Simulation summary

1. gas-phase reaction HfCl3(NH2) → HfCl3 + NH2: PBE0-D3(BJ) R(Hf-N_LG) in the reactant, LG = leaving group 1.981 Å, summed Wiberg-Mayer bond order to the departing ligand 1.15, relaxed force constant of the cleaved bond, before cleavage 374 N/m, q$_{Bader}$(leaving ligand) in the reactant -0.54 e, bond snapping energy (electronic, unrelaxed fragments) 472 kJ/mol
2. gas-phase reaction HfCp(NEtMe)3 → HfCp(NEtMe)2 + NEtMe: PBE0-D3(BJ) R(Hf-N_LG) in the reactant, LG = leaving group 2.058 Å, summed Wiberg-Mayer bond order to the departing ligand 0.92, relaxed force constant of the cleaved bond, before cleavage 281 N/m, q$_{Bader}$(leaving ligand) in the reactant -0.62 e, bond snapping energy (electronic, unrelaxed fragments) 399 kJ/mol